| Formula | Symmetry | Functional | n$_{max}$ − n$_{min}$ | Refractive index |
|---|---|---|---|---|
| scheelite-type YAsO$_{4}$ | - | r2SCAN, of the electrons alone, at long wavelengths | 0.039 | 1.921 |
| titanite-type CaGe$_{2}$O$_{5}$ | C2/c, no. 15 | r2SCANh, of the electrons alone, at long wavelengths | 0.054 | 1.840 |